Simulation summary

Task: estimate the PBE0-D3(BJ) result for the gas-phase reaction SiHMe(OEt)2 → SiMe(OEt)2 + H.
Answer: reactant Si-H distance to the leaving group 1.483 Å, summed Wiberg-Mayer bond order to the departing ligand 0.88, compliance-based force constant of the bond that breaks 283 N/m, total Bader charge of the departing ligand in the reactant complex -0.69 e and De (frozen fragment geometries) 401 kJ mol⁻¹

Task: estimate the PBE0-D3(BJ) result for the gas-phase reaction SiH3Br → SiH2Br + H.
Answer: reactant Si-H distance to the leaving group 1.480 Å, summed Wiberg-Mayer bond order to the departing ligand 0.94, compliance-based force constant of the bond that breaks 290 N/m, total Bader charge of the departing ligand in the reactant complex -0.66 e and De (frozen fragment geometries) 379 kJ mol⁻¹